{"compound": "a free-standing (01-12) film of 8 cation layers cut from α (corundum, R-3c) Al2O3", "system": "indexed on a 4.8 × 4.8 × 13.0 Å cell, with 1 × (O replaced by 2 Cl) on each face per 24 Å² cell", "method": "LDA on r2SCAN+rVV10 geometries", "remark": "not checked against measurements", "specific surface energy (mean of both faces, relative to the crystal and free HCl and H2O at 0 K) [J m⁻²]": 1.44, "E_rel (ref. bulk α corundum R3̄c + free HCl + free H₂O, T = 0 K) [meV per cation]": 273.0, "substitution energy per O replaced with 2 Cl, relative to the clean slab, with HCl as reactant and H₂O as by-product (negative if exothermic) [eV]": -0.902, "size of the vacuum-level shift from one face to the other [eV]": 0.01}
{"compound": "amorphous GaZnO_x (Ga/Zn = 5/1)", "system": "O atom (bonded to 3 Ga; to 2 Ga without the defect; 2.58 Å from the defect) at an O vacancy holding two H (charge 0; as two H on metals; the missing O was bonded to 3 Ga; nearest metals Ga at 1.7 Å, Ga at 1.9 Å, Ga at 2.0 Å, Ga at 3.2 Å and Zn at 3.2 Å)", "method": "LAK on r2SCAN geometries", "remark": "such values missed their lab check; a learned potential made the glass; includes a lasting rearrangement of the glass", "¹⁷O quadrupolar coupling constant C_Q [MHz]": 4.59}
{"compound": "AlF₃", "system": "F primary knock-on atom (PKA), α-AlF₃, 2 Al neighbours, 176-atom supercell at 0 K, PKA direction ≈3° from [1̄010], 78° from the closest bond direction, impact parameter 0.2 Å with the F atom 3.4 Å ahead, single trajectory at E_PKA = 20.6 eV", "method": "r2SCAN molecular dynamics", "PKA displacement magnitude Δr(t = 29.85 fs) [Å]": 2.35, "PKA displacement magnitude Δr(t = 44.76 fs) [Å]": 2.21, "PKA displacement magnitude Δr(t = 67.89 fs) [Å]": 2.22, "PKA displacement magnitude Δr(t = 103.04 fs) [Å]": 3.34, "PKA displacement magnitude Δr(t = 152.35 fs) [Å]": 2.81, "PKA displacement magnitude Δr(t = 226.94 fs) [Å]": 3.46}
{"compound": "Si–O cleavage reaction Si(OH)₃–OHf(OH)₃ + F⁻ in water (hafnium silicate cluster model)", "system": "associative pathway, 3 additional explicit waters, etchant concentration 1 mol/L", "method": "r2SCAN-D4/SMD//B3LYP-D4", "remark": "this method missed its lab check; includes the metal's uptake of water; the metal may hold too few waters; forms with a further bridge, which can be much lower, were left out", "Gibbs energy of activation Δ‡G for TS1 measured from the isolated reactants (formation of the Si-F bond, 25 °C) [kJ/mol]": -10.1, "Gibbs free energy of the first intermediate (adduct) relative to the separated reactants at 25 °C [kJ/mol]": -17.1, "free energy of the second transition state (2 hydrogen transfers) with respect to the isolated reactants at 25 °C [kJ/mol]": 1.8, "free energy of intermediate 2 (an adduct) with respect to the isolated reactants at 25 °C [kJ/mol]": -19.6, "TS3 free energy vs. free reactants (Si-O bond rupture, 25 °C) [kJ/mol]": -4.8}
{"compound": "formation of Ti(CH₃CH(CH₃)O)3(SiH₃) and CH₃CH(CH₃)OH from Ti(CH₃CH(CH₃)O)4 and SiH₄ in the gas phase", "method": "ωB97X-D3(BJ)", "entropy of reaction at 298 K and 1 bar [J/(mol K)]": 48.7, "ZPE correction to ΔH_rxn [kJ/mol]": 7.1}
{"compound": "(100) face of β-ZrF₄", "system": "reaction Zr* + NMe3(g) → Zr(NMe3)* at a top Zr atom (originally bonded to 6 F), periodic surface cell, 1.54 nm² in area", "method": "ωB97M-V//r2SCAN+rVV10", "remark": "not checked against measurements", "ΔE_rxn for the ligand-uptake step [eV]": -1.78}
{"compound": "first intermediate of Si–Ge bond scission in SiH₂(OH)-GeH₃ (SiGe cluster model) by aqueous NH₂O⁻", "system": "3 further explicit waters, etchant at 1 mol/L, associative path; at this point: adduct", "method": "ωB97M-V/SMD//B3LYP-D4", "Wiberg bond index (WBI) for the Si-Ge bond to the departing group": 0.90, "intrinsic atomic orbital (IAO) charge on the Si center [e]": 0.94, "IAO charge on the leaving Ge [e]": 0.09}
{"compound": "the reaction AlBrCl* → AlBr* + Cl* on Al-terminated D023-ZrAl3(110)", "method": "harmonic transition-state theory on RPBE//rev-vdW-DF2", "log10(k_f/s⁻¹) at 200 °C": 9.9, "log10(k_f/s⁻¹) at 300 °C": 10.4, "log10(k_f/s⁻¹) at 400 °C": 10.7, "log10(k_rev/s⁻¹) at 300 °C, per site at unit coverages": 10.8}
{"compound": "short-circuited Ru(0001)/wurtzite Al₀.₆₇Sc₀.₃₃N(0001)/Ru(0001) capacitor", "system": "8 cation planes thick, ordered alloy with zigzag chains of the rarer cation, hcp Ru strained to fit the film, abrupt single-domain model, with 1/3 N added for each outermost cation at its top interface, polarized away from the top interface", "method": "HSE06 band edges on the r2SCAN+rVV10 line-up", "remark": "this method missed its lab check", "E_C − E_F at the interface that the polarisation points away from [eV]": 2.34, "electron Schottky barrier height with polarization pointing toward the interface [eV]": 2.04, "hole injection barrier at the electrode from which the polarization points away [eV]": 1.81, "p-type SBH (polarization into the interface) [eV]": 2.12}
{"compound": "aqueous cleavage of the Si-Si bond of SiH(OH)-SiH₂ in the ring SiH(OH)(SiH₂)₅ (a cluster model of amorphous silicon) by OH⁻", "system": "associative pathway, 3 additional explicit waters, etchant concentration 1 mol/L", "method": "LC-ωPBE-D3(BJ)/SMD//B3LYP-D4", "remark": "this method missed its lab check", "free energy of the pre-reaction complex with respect to the isolated reactants at 25 °C [kJ/mol]": -11.0, "Gibbs energy of activation Δ‡G for TS1 measured from the isolated reactants (formation of the Si-O bond, 25 °C) [kJ/mol]": 46.0, "Gibbs free energy of the first intermediate (adduct) relative to the separated reactants at 25 °C [kJ/mol]": 22.1, "Gibbs free energy of TS2 (Si–Si bond cleavage) relative to the separated reactants at 25 °C [kJ/mol]": 32.2, "Gibbs free energy of the second intermediate (bond cleaved, new group on the central atom) relative to the separated reactants at 25 °C [kJ/mol]": 9.4, "free energy of the third activated complex (H transfer) relative to the sum of the individual reactant free energies at 25 °C [kJ/mol]": 11.7}
{"compound": "amorphous SiBCN with 8 at.% H (Si₂₈B₂₄N₅₄C₈H₁₀ model)", "system": "reaction B-C + HBr → B-Br + H-C of one molecule with one B-C bond, at one 1.63 Å bond picked for a low transition state, with the attacked B bonded to 2 N and 1 C, and the leaving C to 3 B and 1 Si at angles of 99°, 117° and 120° to the bond, in the product", "method": "r2SCAN+rVV10", "remark": "the glass is a bond-switching model; the molecule splits at another bond first", "Bader effective charge of the B being attacked [e]": 2.13, "q_Bader(leaving C) [e]": -2.04, "Bader charge on the Br atom of the molecule [e]": -0.62, "net atomic charge of the transferred H from Bader analysis [e]": -0.02}
{"compound": "WSi₂", "space_group": "I4/mmm", "system": "vacancy-assisted iridium migration, Ir substituting for Si together with an Si vacancy as the initial state, whose lowest-energy solute-vacancy complex places Ir on an W site", "method": "optB86b-vdW on r2SCAN geometries", "remark": "the same calculation in r2SCAN missed its lab check; may not be converged with the cell's size; an upper bound; sensitive to the numerical settings", "diffusion activation energy at constant vacancy concentration [eV]": 0.27}
{"compound": "zincblende GeSi", "system": "magnesium-on-silicon substitution (MgSi), chemically ordered model, uncharged defects at 1E20/cm³, 2 unpaired e⁻ per defect", "method": "PBEsol (partly with r2SCAN force constants) + T-matrix and Boltzmann transport", "remark": "the same calculation in r2SCAN missed its lab check; leaves out scattering by the defect's spin or reorientation; the change in the bonds probably reaches beyond the atoms calculated; rough, as its electronic state depends on the k-points; the real, disordered material conducts heat much less well", "average phonon-defect relaxation rate 1/τ at 0.5 THz, mass mismatch only [ns⁻¹]": 3.2e-05, "average phonon-defect relaxation rate 1/τ at 1 THz, mass mismatch only [ns⁻¹]": 0.00056, "average phonon-defect relaxation rate 1/τ at 1.5 THz, mass mismatch only [ns⁻¹]": 0.0033, "average phonon-defect relaxation rate 1/τ at 2 THz, mass mismatch only [ns⁻¹]": 0.017, "average phonon-defect relaxation rate 1/τ at 3 THz, mass mismatch only [ns⁻¹]": 0.19, "average phonon-defect relaxation rate 1/τ at 4 THz, mass mismatch only [ns⁻¹]": 0.15}
{"compound": "the aqueous conversion of [Pb(C4H5O6)(H2O)4]⁺ (roughly square pyramidal, singlet, ligand bound by 1 carboxyl O, protonated at alcohol O ×2 and carboxyl O) to [Pb(C4H5O6)(H2O)2]⁺ (pyramidal, with the ion at the apex, singlet, ligand bound by 1 alcohol OH and 1 carboxyl O, protonated at alcohol O, carboxyl O and coordinated alcohol O)", "system": "balanced by liquid water; ligand, in any protonation state: L-tartrate", "method": "PBE0-D3(BJ)/SMD//B3LYP-D4 with no outer waters", "remark": "not checked against measurements", "standard-state Gibbs free energy change (25 °C) [kJ/mol]": -5.0}
{"compound": "MgZnSe2", "space_group": "P-4m2", "system": "Si on Mg's site, an ordered alloy", "method": "r2SCAN+rVV10 with HSE06 band edges", "remark": "such peaks were too low in GaN", "emission peak energy for radiative hole capture in charge state 0 [eV]": 0.69}
{"compound": "ZnSe (F-43m) with I on 6.25% of the Se sites (1.4×10²¹ cm⁻³)", "system": "periodic array of neutral dopants, at the undoped r2SCAN lattice, no spin-orbit coupling", "method": "r2SCAN", "remark": "not checked against measurements; the sampled k-points may miss some valleys", "Fermi level position above the CBM [eV]": 1.312}
{"compound": "elementary step SiH₃CH₃* → SiH₂CH₃* + H* on NiSi₂(111) (Si termination) with CO pre-adsorbed at 7.8 per nm²", "system": "slab area 1.15 × 10⁻¹⁴ cm² per cell", "method": "RPBE//rev-vdW-DF2", "remark": "the layer has a lower arrangement that the search missed; the surface itself rearranges; the layer is metastable", "E_TS − E(gas-phase reactant) [eV]": 1.16}
{"compound": "TiC/o-ZrO₂/TiC stack in short circuit ((001)-oriented Pca2_1 film, Ti-terminated (111) electrodes)", "system": "film thickness 8 cation planes, misfit strain taken up by rock-salt TiC, sharp interfaces, no domain walls, P measured from cubic fluorite", "method": "PBEsol with a finer k-mesh on r2SCAN+rVV10 geometries", "remark": "the same calculation in r2SCAN+rVV10 missed its lab check; includes any change in the interface's bonding", "change in electron barrier height on polarisation reversal (pointing away from the electrode minus towards it) [eV]": 0.11}
{"compound": "C", "space_group": "Fd-3m", "system": "vacancy of C next to a vacancy of C, charge -1, spin 1/2, about Cs symmetry, nucleus: C with 3 C at 1.50 Å, 2.64 Å from the atom with the most spin", "method": "r2SCAN on HSE06 geometries", "remark": "may be spin-contaminated", "∫(ρ↑ − ρ↓) dV over the atom's Voronoi cell [electrons]": 0.392}
{"compound": "MoSi₂", "space_group": "I4/mmm", "system": "rhodium at an interstitial site (Rhᵢ)", "method": "RPBE on r2SCAN geometries", "remark": "not checked against measurements; may not be converged with the cell's size", "heat of solution of Rh from bulk rhodium [eV]": 3.52}
{"compound": "transition state of the gas-phase ligand exchange Pt(CH3)3Cp + SiH3N(CH3)2 → Pt(N(CH3)2)(CH3)2Cp + SiH3CH3", "system": "on the S = 0 spin surface", "method": "ωB97X-D3(BJ)", "length of the forming Si–C bond [Å]": 2.11, "forming-bond Si-C Mayer BO": 0.73}
{"compound": "a single Mn adatom at a B step (with a triangular microfacet) of Ag(111)", "method": "r2SCAN+rVV10", "energy at the lower step edge relative to the terrace [eV]": -0.605}
{"compound": "the reaction Si2H6* → 2 SiH3* on Mo(110) precovered with 7.1 F per nm²", "system": "1.12 nm² cell", "method": "RPBE//rev-vdW-DF2", "remark": "not checked against measurements; the layer rearranges into a higher form than its reference, and a lower one may exist; an adsorbate has partly split; an adsorbed state may be short-lived; it may split as it lands", "reaction energy with each species adsorbed separately [eV]": 0.48}
{"compound": "Mo segregant at the N-terminated Ir(111)/TiN(111) coincidence interface", "system": "areal solute density 1/1.02 nm⁻², commensurate 16:13 surface cells, θ = 13.9°, ε(TiN) = 0.8%, 0.8%", "method": "RPBE", "remark": "the same calculation in r2SCAN missed its lab check; an idealized interface, with no sites tried inside the TiN", "Rice-Wang embrittlement energy per solute atom, signed negative for embrittlers and positive for cohesion enhancers, solute ending up on the TiN fracture surface [eV]": 1.17}
{"compound": "model structure 3 for the SiO₂-on-Si(001) system", "system": "Si atom (bonded to 2 O at 1.64 Å, 1 N at 1.68 Å and 1 Si at 2.29 Å; bonded to the added N; 0.6 Å into the Si from the interface) at a regular Si-Si bond with added NH (charge 0; 1.2 Å into the Si from the interface) in a stack", "method": "HSE06 ΔSCF", "remark": "atoms' shifts narrowly missed their lab check; one small model of the interface; the frozen core made Si's shifts 12% too large in test molecules", "Si 2p CLS vs. the same atom with the defect absent [eV]": 0.31}
{"compound": "dissociation of adsorbed N2H4 into 2 adsorbed NH2 on Rh(100)", "method": "RPBE//rev-vdW-DF2", "E_a from the adsorbed reactant [eV]": 0.36, "E_TS − E(gas-phase reactant) [eV]": -0.39}
{"compound": "Ti2AlN", "space_group": "P63/mmc", "system": "Fe migration by the vacancy mechanism, on Al's site, paired with a vacancy of Al", "method": "r2SCAN", "remark": "this method missed its lab check", "diffusion activation energy at constant vacancy concentration [eV]": 0.85}
{"compound": "NiAl", "space_group": "Pm3̄m", "system": "vacancy-assisted beryllium migration, Al sublattice, paired with V_Al, rich limits at the elemental references or the onset of spontaneous vacancy formation, other compounds not considered", "method": "PBEsol on r2SCAN geometries", "remark": "the same calculation in r2SCAN missed its lab check; an upper bound; diffusion in real samples may be far faster", "diffusion activation energy at the equilibrium vacancy concentration under Ni-rich conditions [eV]": 2.90, "diffusion activation energy at the equilibrium vacancy concentration under Al-rich conditions [eV]": 4.02}
{"compound": "gas-phase dissociative ionization e⁻ + Hf(vinyl)(NMe2)3 → Hf(NMe2)3⁺ + C2H3 + 2 e⁻", "method": "PBE0-D3(BJ)//ωB97X-D3(BJ)", "remark": "not checked against measurements", "E_th (thermochemical, 0 K) [eV]": 9.00}
{"compound": "Ga₃AlP₄", "space_group": "P4̄3m", "system": "rhodium-on-aluminum substitution (RhAl), ordered alloy, elemental reference states for all atomic chemical potentials", "method": "HSE06", "remark": "a hybrid suits this metal reservoir poorly; not checked against measurements", "defect formation energy with E_F halfway between the VBM and CBM [eV]": 1.95, "q minimizing the formation energy E_f(q) at E_F = E_g/2 above the VBM [e]": -1, "defect formation energy at the valence band maximum (q = +2) [eV]": 1.25, "defect formation energy at the valence band maximum (q = -1) [eV]": 3.09, "defect formation energy at the valence band maximum (q = -2) [eV]": 5.12}
{"compound": "a free-standing (111) film of 5 cation layers cut from non-polar orthorhombic (Pbcn) Hf0.5Zr0.5O2", "system": "indexed on a 4.9 × 5.7 × 5.2 Å cell, Hf and Zr in alternate planes, with 4 H2O taken up on each face per 48 Å² cell", "method": "r2SCAN+rVV10", "remark": "this method missed its lab check; the bare film is only metastable", "reaction energy per H₂O taken up by the bare film (negative if exothermic) [eV]": -1.444}
{"compound": "galena (PbS)", "space_group": "Fm-3m", "system": "Sc on Pb's site", "method": "HSE06", "shortest Sc–S separation, defect charge +1 [Å]": 2.62, "off-center displacement of Sc (charge state +1) [Å]": 0.00}